DFT results

| crystal | space group | system | theory | remark | result |
|---|---|---|---|---|---|
| m-HfO₂ | - | defect pair of a C-for-O substitution and an O vacancy (CO–VO), charge +1, spin 1/2, on the O site with 4 Hf at a mean 2.20 Å and the O site with 3 Hf at a mean 2.08 Å, about C1 symmetry, nucleus: O with 4 Hf at 2.13 to 2.31 Å, 2.65 Å from the atom with the most spin | DD-PBE0 on HSE06 geometries | this charge is never the stable one | Fermi contact hyperfine coupling a_iso of ¹⁷O -30.4 MHz; oxygen-17 anisotropic hyperfine constant b, defined by A∥ = a + 2b -10.9 MHz; site spin magnetisation (Voronoi-cell integration) 0.069 electrons |
| monoclinic ZrO2 | P21/c | interstitial O next to interstitial O, charge +1, spin 1/2, about C1 symmetry, nucleus: O with 3 Zr at 2.06 to 2.14 Å and 1 O at 2.28 Å, 2.28 Å from the atom with the most spin | PBEsol on HSE06 geometries | - | Fermi contact hyperfine coupling a_iso of ¹⁷O -17.4 MHz; oxygen-17 anisotropic hyperfine constant b, defined by A∥ = a + 2b -19.4 MHz; e²qQ/h for ¹⁷O 1.14 MHz; site spin magnetisation (Voronoi-cell integration) 0.121 electrons |
| low quartz (SiO₂) | - | defect pair of a C-for-O substitution and a Mg-for-Si substitution (CO–MgSi), charge -1, spin 1/2, about C1 symmetry, nucleus: O with 1 C at 1.40 Å and 1 Si at 1.60 Å, 1.4 Å from the atom with the most spin | hybrid DFT (HSE06) | - | Fermi contact hyperfine coupling a_iso of ¹⁷O -11.6 MHz; oxygen-17 anisotropic hyperfine constant b, defined by A∥ = a + 2b -16.5 MHz; e²qQ/h for ¹⁷O -9.60 MHz; quadrupole asymmetry parameter 0.31; site spin magnetisation (Voronoi-cell integration) 0.094 electrons; s-projected spin magnetization within the atom's PAW sphere 0.002 electrons |
| sapphire (Al₂O₃) | - | P-for-Al substitution (PAl), charge -1, spin 1/2, about C3 symmetry, nucleus: O with 3 Al at 1.84 to 1.94 Å and 1 P at 1.88 Å, 1.88 Å from the atom with the most spin, mean of 3 alike | PBEsol on HSE06 geometries | - | Fermi contact hyperfine coupling a_iso of ¹⁷O 2.09 MHz; oxygen-17 anisotropic hyperfine constant b, defined by A∥ = a + 2b -6.23 MHz; e²qQ/h for ¹⁷O 1.84 MHz; site spin magnetisation (Voronoi-cell integration) 0.040 electrons |